Task: estimate the r2SCAN+rVV10 result for a short-circuited Al(001)/wurtzite AlN(0001)/Al(001) capacitor (8-cation-layer monodomain film, abrupt interfaces, face-centered cubic aluminum strained to match, polarization pointing from the first layer to the last) (remark: not checked against measurements; an electrode reconstructed).
Answer: out-of-plane polar cation-anion offset in cation plane 7 0.59 Å and out-of-plane polar cation-anion offset in cation plane 8 0.62 Å

Task: estimate the RPBE on rescaled rev-vdW-DF2 geometries result for O in place of one N atom 2.1 Å below the TiN(100) surface (remark: the same calculation in rev-vdW-DF2 missed its lab check on pure metals; run without spin, though it may be magnetic; reference state: run without spin, though it may be magnetic).
Answer: segregation energy (from the like site 4.3 Å deep, negative if this site is favored) 0.38 eV

Task: estimate the r2SCAN+rVV10 result for the etch step *PtF4 + *F → PtF5(g) (the Pt is an adatom, and takes F from the terrace) on Pt(111) with 8.4 F/nm² on the terrace (surface unit cell of 1.07 nm²) (remark: not checked against measurements; the open-shell product is less sure).
Answer: desorption energy of the gaseous product (from its lowest adsorbed form found) 3.26 eV

Q: What does HSE06 give for an O vacancy defect (v_{O}) in baddeleyite (zirconium dioxide) (charge +1, spin 1/2, on the O site with 3 Zr at a mean 2.09 Å, about C1 symmetry, nucleus: Zr with 6 O at 2.05 to 2.17 Å, 4.15 Å from the atom with the most spin) (remark: hardly checked against measurements for such a metal; the orbital term is left out, and may be large; the isotropic part lacks core polarization)?
A: The axial ⁹¹Zr hyperfine coupling b (A∥ = a + 2b) is -8.82 MHz.

Q: What does ωB97M-V//ωB97X-D3(BJ) give for the gas-phase dissociation Sn(OMe)4⁺ → Sn(OMe)3 + OCH3⁺ (rearranged) (remark: not checked against measurements)?
A: The dissociation energy at 0 K is 0.95 eV.

Task: estimate the RPBE result for a single W adatom on Ru(0001) with 0.25 ML Mn substituted into the top layer (remark: the same calculation in r2SCAN+rVV10 missed its lab check on metal adatoms; the added element's arrangement is assumed).
Answer: adsorption energy from the free atom (negative if bound) -6.498 eV

Q: What does HSE06 on r2SCAN geometries give for a Zn atom (bonded to 4 O; to 5 O without the defect; 2.38 Å from the defect) at interstitial H (charge +1; as a hydroxyl; nearest metals Zn at 2.4 Å, In at 2.5 Å, Zn at 2.6 Å, In at 2.7 Å and Zn at 2.7 Å) in amorphous In-Zn oxide (In:Zn = 1:1) (remark: such values missed their lab check; a learned potential made the glass; includes a lasting rearrangement of the glass)?
A: The quadrupole coupling C_Q of ⁶⁷Zn is 12.2 MHz.

Task: estimate the HSE06 result for a Si atom (bonded to 1 N at 1.63 Å and 3 O at 1.64 to 1.67 Å; 1.6 Å from the defect's centre; 2.2 Å into the amorphous SiO2 from the interface) at an N dangling bond (backed by two Si) (charge -1; 1.8 Å into the amorphous SiO2 from the interface) in a stack of crystalline Si(001) with a nitrided SiO2 overlayer (remark: one small model of the interface).
Answer: intrinsic-atomic-orbital (IAO) charge of Si (ground state) 1.68 e

Q: What does optB88-vdW//r2SCAN+rVV10 give for the reaction MoCl5 → MoCl4* + Cl* at a full inhibitor layer of acetylacetone (enol) (bound by Hacac → C5H7O2* + ½ H2; 3.3 per nm²) on clean Mo(110) surface (1.54 nm² surface unit cell) (remark: not checked against measurements; a product has no bond to the surface, and might desorb)?
A: The reaction energy (from the separated reactants to the adsorbed products) is -1.13 eV.

Q: What does ωB97M-V//r2SCAN+rVV10 give for the reaction O-TaCl4* + AlMe3 → O-TaMeCl3* + AlMe2Cl (ligand swap with a co-reactant; following O-H* + TaCl5 → O-TaCl4* + HCl; the grafted Ta is bonded to one O and one OH of the surface) on hydroxylated α-cristobalite SiO2(101) with 4.9 single silanols per nm² (surface cell area 1.63 nm²) (remark: not checked against measurements)?
A: The adsorption energy before reaction (negative if bound) is -1.01 eV, the reaction energy (from the separated reactants to the separated products) is -0.18 eV, the reaction energy (from the separated reactants to the separated products, at the best site found) is -0.43 eV, the reaction energy (from the separated reactants to the adsorbed products, before desorption) is -1.60 eV and the desorption energy of the gaseous product is 1.42 eV.

Task: estimate the RPBE//rev-vdW-DF2 result for the splitting of SiI3OH* into SiI3* and OH* on the Mo3Si(110) surface with silicon as the outermost layer (remark: not checked against measurements).
Answer: reaction energy (each species adsorbed separately) -0.24 eV

Q: What does RPBE//rev-vdW-DF2 give for O* + NH* → N* + OH* on W(110) (remark: not checked against measurements)?
A: The reaction energy (each species adsorbed separately) is 1.06 eV.